Computed values

- molybdenum [#229], B-N pair (interstitial B and interstitial N), pair at 2.86 Å in a cell of 108 lattice sites, bridged by 2 host atoms, 6 Mo in the first shell of B, 6 in that of N: PBEsol on rescaled r²SCAN geometries (remark: not checked against measurements; the interaction reaches far, so further shells and periodic images may matter) binding energy (positive if they attract) 0.398 eV
- Cu [Fm-3m], Ni-Cl pair (Ni on Cu's site and Cl on Cu's site), 108-site supercell, 4.41 Å apart, on lattice sites 4.37 Å apart, sharing 2 host neighbours: r2SCAN meta-GGA (remark: this method missed its lab check on indium's pairs in Cu and Ag) binding energy (positive if they attract) 0.014 eV